1. gaseous CH3CH2NCH2: PBE0-D3(BJ) dipole moment 1.45 D, HOMO energy -7.34 eV, computed HOMO-LUMO gap 6.88 eV, zero-point energy 254.6 kJ/mol, standard entropy at 298 K 297 J/(mol K)
2. gaseous Ru(C2H5)(CH3)(CO)2: ωB97X-V dipole moment 2.92 D
3. gaseous Pd(C11H5F6N2)(hfac) (C11H5F6N2 has SMILES FC(F)(F)c1cc(C(F)(F)F)c(-c2ccccn2)[n-]1), from the P$\bar{1}$ crystal, 8 f.u. per primitive cell: rev-vdW-DF2 dipole moment 6.26 D, mean Pd-O bond length 2.002 Å, mean Pd-N bond length 2.001 Å
4. gaseous Y(N(CH3)2)Cl2: ωB97X-D3(BJ) dipole moment 3.07 D
5. gaseous sextet Co(SiH2Cl)Cl3: ωB97X-D3(BJ) (remark: a species has a lower, rearranged form; a species is a high-lying sextet, not what would really form) dipole moment 1.34 D
6. gaseous Cr(C12H13)2 (C12H13 has SMILES Cc1cc2c(C)ccc(C)[c-]2c1), from the P21/c crystal, 6 f.u. per primitive cell: rev-vdW-DF2 dipole moment 0.67 D, mean Cr-C bond length 2.158 Å
7. gaseous Ti(CH3C(O)O)Cl3: ωB97X-D3(BJ) dipole moment 4.29 D
8. gaseous AsMe2(NiPr2), name: (diisopropylamino)dimethylarsine: ωB97M-V without VV10//ωB97X-D3(BJ) dipole moment 0.87 D
9. gaseous TaH2(CH3)Cp2: ωB97X-D3(BJ) dipole moment 2.97 D
10. gaseous AsCl2(NiPr2), name: dichloro(diisopropylamino)arsine: ωB97M-V without VV10//ωB97X-D3(BJ) dipole moment 3.70 D
11. gaseous Nb(CH3)2Cl2I: ωB97X-D3(BJ) dipole moment 0.89 D
12. gaseous TiC11H33N3Si3, the monomer of Ti2(hmds)2(C3H9NSi)2(NMe2)2 (C3H9NSi has SMILES C[Si](C)(C)[N-2]), from the C2/c crystal, 2 f.u. per primitive cell: rev-vdW-DF2 dipole moment 3.86 D
13. gaseous HfI3: PBE0-D3(BJ) dipole moment 0.00 D
14. gaseous Co(EtCp)(SiH3): ωB97X-D3(BJ) dipole moment 3.12 D
15. gaseous W(CH3CH2O)Br4: ωB97X-D3(BJ) dipole moment 4.63 D
16. gaseous Ta((CH3)3CN)(N(CH3)2)2(HCOO): ωB97X-D3(BJ) dipole moment 0.63 D